r²SCAN+D3(BJ)-ATM run on AgAlTe2 (silver aluminum telluride) [Amm2] finished: N(E) within ~0.2 eV of E_F = 0.209 states/eV per atom, mean Fermi velocity ⟨v_F⟩ = 9.890 10⁵ m/s
EAM (force field) run on Pb2Mo [P6_422], -0.75% axial strain in the [1-100] direction finished: V/N = 25 Å3/atom